Simulation summary

Q: What does r2SCAN+rVV10 give for Ca adatom (single atom) on defect-free freestanding graphene (adatom at its adsorption site, supercell with 72 sheet atoms)?
A: The φ on the metal-atom side is 3.39 eV.

Q: What does rev-vdW-DF2 give for near-surface F out-diffusion in tetragonal MoSi2(112) (Si-terminated) (areal density 1.2 F atoms/nm², from the strongest binding site no more than 2.15 Å below the surface to the strongest one on it) (remark: not checked against measurements; a host atom moved far off its site; the saddle leads to a state with a displaced host atom)?
A: The effective barrier for the overall process, ZPE not included is 0.96 eV, the ΔZPE‡ is -0.02 eV and the pre-exponential factor k0 of the rate coefficient at 300 °C is 6.7e+12 s⁻¹.

Task: estimate the PBEsol on r2SCAN+rVV10 geometries result for anatase TiO2 co-doped with 1 V on Ti and 1 N on O sites per 8 formula units (lowest-energy configuration found, zero stress, space group Cm, ideal anatase axes with a ≤ b) (remark: this method missed its lab check).
Answer: clamped-ion permittivity ε∞,a 7.18, bb component of the electronic dielectric tensor 7.00 and optical dielectric constant along the c axis 6.59

Task: estimate the r2SCAN+rVV10 result for the etch step *Zr + *OH + HCl(g) + H2O(g) → *Zr-Cl + H2O(g) + H2O(g) (HCl turning OH into H2O, with H2O as the proton's relay) on hydroxylated monoclinic ZrO2(-111) surface bearing 4.5 bridging OH/nm² (1.33 nm² surface cell).
Answer: zero-point correction to ΔEr, non-interacting reactants to non-interacting products 0.04 eV

Task: estimate the r2SCAN-D4/SMD//B3LYP-D4 with no outer waters and a literature proton hydration energy result for [ZrF2(OH)2(H2O)2] = [ZrF2(OH)3(H2O)]⁻ + H⁺ in aqueous solution (remark: the same calculation in ωB97M-V/SMD missed its lab check; the method's mean absolute error on like measurements is 4.0 log units).
Answer: acid dissociation constant (pKa) at 25 °C 8.5

Task: estimate the r2SCAN+rVV10 result for t-phase ZrO2 (P42/nmc) with 3.12% Ca (cation-site basis) and 1.56% compensating O vacancies (O-site basis) (film constrained in plane to the (001) net of the polar phase, biaxially strained by -3%, own lowest-energy orientation, alloy modeled by one Zr31CaO63 SQS) (remark: not checked against measurements).
Answer: minimum pseudocubic lattice parameter 4.913 Å, intermediate pseudo-cubic cell parameter 5.115 Å and longest cell edge in the pseudocubic setting 5.237 Å

Q: What does transition-state theory on HSE06-D3(BJ)//r2SCAN+rVV10 give for the reaction F* + BuSH → SBu* + HF (BuSH = butanethiol) on amorphous SiO2 with a surface F density of 4.1 nm⁻² (1.45 nm² surface unit cell, gas-phase pressure of 10 Pa) (remark: r2SCAN+rVV10 missed its lab check on sticking probabilities; one patch of a glass that a learned potential made; the slab has a lower form; with estimated vibrations)?
A: The Arrhenius activation energy of the reaction from the adsorbed state at 250 °C is 1.76 eV, the log10 of the forward rate constant from the adsorbed state (s⁻¹) at 250 °C is -4.5, the base-10 logarithm of the reverse rate coefficient in s⁻¹ at 250 °C is 3.6 and the log10 of the reactive sticking probability at 250 °C is -15.7.

Task: estimate the HSE06 result for rhenium replacing hafnium (Re_Hf) in monoclinic hafnium oxide [P2_1/c] (net magnetization 2 μB (q = -1), 3 μB (q = -2)) (remark: one charge is never the lowest (negative U); the spin is unsure).
Answer: ε(2-/-) − Ev 5.21 eV and Ec − ε(2-/-) 0.51 eV

Task: estimate the ωB97M-V/SMD//B3LYP-D4 result for the cleavage of the Ge–Si bond by aqueous OH⁻ in the GeF3-SiH3 cluster model of SiGe (microsolvated by 3 extra waters, 1 mol/L etchant, associative route) (remark: this method missed its lab check; no saddle was found, so a constrained structure stands in for it; in ωB97M-V/SMD it lies below a neighboring minimum, so is no barrier from that side).
Answer: ΔG_TS1 referenced to the separate reactants (Ge–O bond making and H transfer, T = 25 °C) 30.0 kJ mol⁻¹

Task: estimate the PBEsol result for an individual antimony atom on a bare (0001)-oriented alpha-Al2O3 substrate (before reaction with the surface) (remark: the same calculation in r2SCAN+rVV10 missed its lab check).
Answer: atomic binding energy to the surface, referenced to the atom in vacuum (positive if bound) 1.17 eV

Q: What does PW6B95-D3(BJ)//ωB97X-D3(BJ) give for the gas-phase reaction Ru(C2H5)Cp(CO)2 + HOSiH2OSiH2OH → Ru(OSiH2OSiH2OH)Cp(CO)2 + C2H6 (second reactant: a molecular model of a pair of neighbouring silanols; surface modeled: silica) (remark: not checked against measurements)?
A: The 298 K reaction enthalpy is -34.8 kJ mol⁻¹.

Task: estimate the rev-vdW-DF2 result for H2Se on clean NiAl(110) (molecular adsorbate, areal density 1.08 nm⁻²) (remark: the same calculation in r2SCAN+rVV10 missed its lab check; at best metastable, as a reacted form is lower in r2SCAN+rVV10).
Answer: E_ads (negative for stable adsorption) -0.43 eV

Q: What does rev-vdW-DF2 give for SiCl2CH3 on the Si-terminated (10-12) surface of TaSi2?
A: The d_min(Si–Ta), adsorbate Si to surface Ta is 2.67 Å, the C-H bond length of the adsorbed species is 1.10 Å, the C-Si bond length of the adsorbed species is 1.88 Å and the maximum Si-Cl bond length within the adsorbate is 2.14 Å.

Q: What does RPBE on r2SCAN geometries give for nickel diffusion via vacancies in titanium disilicide (TiSi2) [Fddd] (on the Si sublattice, in a pair with one Si vacancy, cell setting with a < b < c) (remark: not checked against measurements)?
A: The solute–vacancy binding energy (positive = attractive) is 0.41 eV.

Task: estimate the PBE0-D4//rev-vdW-DF2 result for Pd(acac)2 in the solid state (P21/c molecular crystal with 2 formula units in the primitive unit cell) (remark: the same calculation in rev-vdW-DF2 missed its lab check on differences between like compounds).
Answer: sublimation energy at 0 K without ZPE 119.9 kJ mol⁻¹, enthalpy change on sublimation at 298 K 113.9 kJ mol⁻¹ and DFT-D4 dispersion term in the electronic sublimation energy 126.6 kJ mol⁻¹

Task: estimate the LAK result for Cl_O in an amorphous-Al2O3 stack between Mo(110) electrodes carrying 6.2×10¹⁴ additional O per cm² (mixed Al/Mo site (1 Al, 3 Mo), 1.5 Å from the electrode's outermost plane at interface 1, 8.9×10¹³ cm⁻²) (remark: one site in one model; includes a wider rearrangement of the stack; only its sign was checked against measurements).
Answer: ΔΦe, positive for increasing effective work function -0.12 eV